Compound  System  Method  Remark  Result
O2(ads) → 2 O(ads) on Ir(111) with 5.8 preadsorbed O atoms per nm²  surface cell area 1.03 nm²  harmonic transition-state theory on optB88-vdW//rev-vdW-DF2  the same calculation in rev-vdW-DF2 missed its lab check on clean surfaces' barriers  log10 of the forward rate constant in s⁻¹ at 200 °C 11.2; log10 of the forward rate constant in s⁻¹ at 300 °C 11.5; log10 of the forward rate constant in s⁻¹ at 400 °C 11.7; base-10 logarithm of the per-site reverse rate constant in s⁻¹ at 300 °C and unit coverages -3.7
CHCCHCHCC* dissociation into CCHCHCC* and CH* on Ru(10-11)  -  harmonic transition-state theory on r²SCAN+rVV10//rev-vdW-DF2  the same calculation in rev-vdW-DF2 missed its lab check on barriers  log10 of the forward rate constant in s⁻¹ at 200 °C 3.3; log10 of the forward rate constant in s⁻¹ at 300 °C 5.1; log10 of the forward rate constant in s⁻¹ at 400 °C 6.5; base-10 logarithm of the per-site reverse rate constant in s⁻¹ at 300 °C and unit coverages -1.0
CH3CH* → CH2CH* + H* on Mo(321)  -  harmonic transition-state theory on RPBE//rev-vdW-DF2  -  log10 of the forward rate constant in s⁻¹ at 200 °C 13.0; log10 of the forward rate constant in s⁻¹ at 300 °C 13.1; log10 of the forward rate constant in s⁻¹ at 400 °C 13.1; base-10 logarithm of the per-site reverse rate constant in s⁻¹ at 300 °C and unit coverages 7.2
the reaction MoO2Cl2* → MoOCl2* + O* on Mo/Si-terminated tetragonal MoSi2(110)  -  harmonic transition-state theory on rev-vdW-DF2  this method missed its lab check on barriers; it probably has a faster way to split  log10 of the forward rate constant in s⁻¹ at 200 °C 9.4; log10 of the forward rate constant in s⁻¹ at 300 °C 10.1; log10 of the forward rate constant in s⁻¹ at 400 °C 10.6; base-10 logarithm of the per-site reverse rate constant in s⁻¹ at 300 °C and unit coverages 7.4; log10 of the reaction probability per incident gas molecule at 300 °C 0.0